First-principles data

Q: What does PBEsol give for scotlandite (lead sulphite)?
A: The E<sub>f</sub> is -1.38 eV per atom.
Measurements on PbSO3 (phase not stated) find a formation enthalpy of -669.9 kJ/mol (298 K).

Task: estimate the PBE+D3 result for PbZnSSe in P3m1 (remark: doubtful: it includes the strain energy of another functional's geometry).
Answer: E<sub>f</sub> -0.56 eV per atom